Computed values

We ran r²SCAN on r²SCAN+rVV10 geometries on a surface Mo atom (bonded to 10 Mo, and to O of the adsorbate; 0.1 Å above the adsorbate-free surface's top heavy atom; one of 2 alike) beside the adsorbed product of the step OMe* → O* + CH3* (earlier: OMe is adsorbed alone) on Mo(110) (clean surface) (surface concentration Γ = 0.89 nm⁻²) (remark: the product may have lower forms) and found that its ground-state Bader charge of Mo is 0.30 e and its atoms-in-molecules (AIM) charge on Mo with the core vacancy present and its charge counted is -0.13 e. When an interstitial argon atom (Ar(i)) in magnesium monoxide (space group Fm-3m, cubic) is calculated with hybrid DFT (HSE06), the shortest Ar–Mg bond length, q = 0 is 2.16 angstrom. When a C atom (in C6H15NSi; bonded to H, N and 2 C; one of 2 alike) of reacted SiH3(NiPr2) (split into C6H15NSi (on Co) and 2 × H (on Co)) on Co(0001) (clean surface) (surface concentration Γ = 1.19 nm⁻²) is calculated with r²SCAN on r²SCAN+rVV10 geometries (remark: other products may be lower; the hole is probably overscreened in this small cell), the atoms-in-molecules (AIM) charge on C with the core vacancy present and its charge counted is -0.73 e and the increase in the adsorbate's Bader electron population with the core hole (an overestimate of the charge transfer) is 0.57. We ran RPBE on r²SCAN geometries on one impact of a neutral 25 eV Ar atom on bare Si(100), with buckled dimers (p(2×2)) (incident along the normal, aimed at a point 0.1 Å from the highest Si atom, on a line that passes 0.10 Å from Si at the top and 1.82 Å from Si 1.4 Å below the top, slab at 0 K, at the moment of the greatest force on the projectile) (remark: not checked against measurements; one trajectory, not a mean) and found that its PE vs. resting slab + distant projectile is 10.27 eV.